Computed values

formula	symmetry	case	expt.	functional	remark	result
zinc metasilicate (ZnSiO$_3$)	Ibam	uniaxially strained by -2% along [001]	unstrained ZnSiO3 (amorphous): density = 3.86 g/cm³ (glass)	r2SCAN meta-GGA	-	lattice constant a 9.390 Å; lattice constant b 11.06 Å; lattice constant c 5.366 Å; density 3.374 g/cm³; mean distance to the nearest neighbour 1.680 Å; shortest distance from Si to its first shell of neighbours 1.617 Å
Mg$_3$BeSeTe$_3$	Amm2	-	-	MACE-MPA-0+D3(BJ) (machine-learned potential)	without LO-TO splitting	highest zone-center phonon frequency 473 cm-1
Mo$_6$WTa$_5$	Immm	-	-	EAM (force field)	-	bulk modulus 230 GPa
Co2Ga3	P-4c2	-	-	SevenNet-0 (machine-learned potential)	-	volume 14.0 Å³/atom
ordered AgInS$_{0.5}$Te$_{1.5}$	C2	-	-	HSE06 hybrid DFT	-	volume 31.6 Å³/atom
NiPt$_4$RuGe$_4$	Amm2	-	-	AM05	-	density of states within about 0.2 eV of the Fermi level 0.513 states/eV per atom
TiMn$_2$NiO$_6$	R3	-	-	PET-OMat-S (machine-learned potential)	-	bulk modulus 163 GPa
AgBaBr$_6$	C2/m	-	-	GGA-PBEsol	-	mean distance from the Br site to its first shell of neighbours 2.611 Å